First-principles data

| compound | system | functional | remark | ΔE_seg from a substitutional site in bulk CuAl2 (negative = attractive) [eV] |
|---|---|---|---|---|
| Mo substituting for Cu at the coincidence interface of Al-terminated θ-CuAl2(001) with O-terminated α-quartz SiO2(0001) | substituting for Cu 2.2 Å from the interface plane, one solute atom per 1.08 nm², matched at 3:5 surface cells, rotated by 15°, SiO2 strained by 3.5% and -0.4% | r²SCAN | not checked against measurements; an idealized interface, with no sites tried inside the SiO2; the partner has distorted | -0.26 |
| Ni substituting for Cu at the (211) twin boundary in θ-CuAl2 | Cu-site substitution at the loosest site, GB area per solute 0.74 nm² | r²SCAN | not checked against measurements | -0.01 |
| Sn substituting for Al at the coincidence interface of Al-terminated θ-CuAl2(001) with TiN(001) | substituting for Al 1.6 Å from the interface plane, one solute atom per 0.72 nm², matched at 1:4 surface cells, rotated by 0°, TiN strained by 0.3% and 0.3% | r²SCAN | not checked against measurements; an idealized interface, with no sites tried inside the TiN; the solute relaxes over 1 Å off that site | 0.16 |
| Co substituting for Al at the coincidence θ-CuAl2–TaN interface (Al-terminated CuAl2(001), N-terminated WC-type TaN(0001)) | solute on an Al site 2.6 Å from the interface, one per 1.08 nm², 3:15 cell match, 15° rotation, TaN strain 0.1% and -3.7% | r²SCAN | not checked against measurements; an idealized interface, with no sites tried inside the TaN | -0.72 |